DFT results

At the DFT-r2SCAN level, interstitial Ni (Ni_i) diffusion in cubic GaAs (path: the lowest for long-range travel, charge 0) (remark: this method missed its lab check) shows a lowest principal value of the saddle's elastic dipole less the ground state's orientation average (positive if it expands the crystal) of -2.1 eV, a middle principal value of the saddle's elastic dipole less the ground state's orientation average (positive if it expands the crystal) of -1.4 eV and a highest principal value of the saddle's elastic dipole less the ground state's orientation average (positive if it expands the crystal) of 0.9 eV.
At the DFT-PBEsol level, S migration by the interstitial mechanism in MgO (Fm-3m) (path: the lowest for long-range travel within one plane, charge +2) (remark: a rival form or path lies close; not checked against measurements) shows a lowest principal value of the saddle's elastic dipole less the ground state's orientation average (positive if it expands the crystal) of -14.3 eV, a middle principal value of the saddle's elastic dipole less the ground state's orientation average (positive if it expands the crystal) of -0.4 eV and a highest principal value of the saddle's elastic dipole less the ground state's orientation average (positive if it expands the crystal) of 8.9 eV.
According to DFT-r2SCAN, vacancy-mediated vanadium diffusion on the Ti sublattice in rock-salt TiN (path: the lowest for long-range travel) (remark: a rival form or path lies close; not checked against measurements) has a lowest principal value of the saddle's elastic dipole less the ground state's orientation average (positive if it expands the crystal) of 4.7 eV, a middle principal value of the saddle's elastic dipole less the ground state's orientation average (positive if it expands the crystal) of 4.7 eV and a highest principal value of the saddle's elastic dipole less the ground state's orientation average (positive if it expands the crystal) of 25.0 eV.
At the DFT-HSE06 level, interstitial He (He_i) diffusion in CuAu-I ordered GaInAs2 (an ordered alloy, path: the lowest for long-range travel within one plane, charge 0) (remark: a rival form or path lies close; not checked against measurements) shows a lowest principal value of the saddle's elastic dipole less the ground state's orientation average (positive if it expands the crystal) of -1.7 eV, a middle principal value of the saddle's elastic dipole less the ground state's orientation average (positive if it expands the crystal) of 1.9 eV and a highest principal value of the saddle's elastic dipole less the ground state's orientation average (positive if it expands the crystal) of 2.4 eV.